Simulation summary

BaLa7Mg5Nb3O24 (space group P1) by HSE -> atomic volume 12.7 Å³/atom
NbCu (space group Cmcm) by r²SCAN+rVV10 -> atomic volume 14.7 Å³/atom
Y2Au2Zn15(01-12) surface (space group R-3m) by r²SCAN -> surface energy 1.22 J m-2
LaYSiO4(CN2) (space group P21/c) by DD-r²SCANH with spin-orbit coupling -> computed VBM–CBM gap 6.36 eV
LiSr8 (space group I4/mmm) by r²SCAN -> atomic volume 52.4 Å³/atom
Nb2CoGa3 (space group P63/mmc) by r²SCAN -> atomic volume 14.6 Å³/atom
VSi31O64 (space group C2) by r²SCAN (remark: the magnetic order is undecided) -> magnetic moment per atom 0.01 μ_B/atom
Sr3CaSi2O8 (space group C2/c) by r²SCAN -> magnetic moment per atom 0.00 μ_B/atom
TiAuAl2(101) surface (space group P4/mmm) by r²SCAN+rVV10 -> E_vac − EF 4.32 eV
Ga8BiSb7 (space group F-43m) by r²SCAN+rVV10 -> atomic volume 28.8 Å³/atom
hexagonal BiPO4 (space group P3121) by r²SCAN -> elongation of the crystal's equilibrium form 1.16, flatness of the equilibrium crystal shape 1, percentage area of the main crystallographic form in the equilibrium habit 51 %, average surface energy of the equilibrium crystal shape 0.59 J m-2, energy of formation of a 5 nm nanocrystal -2.005 eV atom⁻¹, Wulff shape sphericity Ψ 0.915
CuHg2GaTe4 (space group Pmn21) by r²SCAN+rVV10 -> magnetic moment per atom 0.00 μ_B/atom
Pd2Se3 (space group Pmmn) by r²SCAN+rVV10 -> atomic volume 23.7 Å³/atom
SrLa2Se4 (space group I-42d) by r²SCAN+rVV10 -> ΔEf -2.38 eV atom⁻¹
Nd3WO6(BO3) (space group P63) by r²SCAN -> energy of the self-trapped hole level above the valence band maximum 2.05 eV, hole self-trapping energy 0.734 eV
CaBi4O9 (space group P2/c) by G0W0@r²SCAN (with r²SCAN's spin-orbit coupling added) -> computed minimum direct band gap (G0W0+SOC) 2.55 eV, computed difference between the direct and fundamental band gaps (G0W0+SOC) 0.26 eV
wurtz-kesterite Li2ZnSnS4 by r²SCAN+rVV10 (remark: no self-trapped carrier was found) -> hole self-trapping energy 0.00 eV
Ti5Cu (space group Cmmm) by r²SCAN -> atomic volume 16.3 Å³/atom
Cs4CaCl6 (space group R-3c) by HSE -> computed VBM–CBM gap 6.36 eV
AlC4N2H4Br3(20-3) surface (space group C2/c) by r²SCAN+D4 -> surface energy 0.16 J m-2
Ag2CdSiS4 (space group I-4) by r²SCAN+rVV10 -> shear modulus 13 GPa, Young modulus 37 GPa
PdRu2Nb4Te12 (space group C2/m) by r²SCAN+rVV10 -> ρ 7.34 g/cm3, E_compound − E_competing phases 37 meV/atom, energy of cohesion 4.41 eV atom⁻¹, DOS at the Fermi level 0.49 per eV per atom
crednerite CuMnO2 by r²SCAN+U -> ΔEf -1.50 eV atom⁻¹
Cu2GaAlSe4 (space group I-4) by HSE06 with spin-orbit coupling where it matters, at 300 K -> valence-band DOS effective mass md* from HSE06 0.67 m_0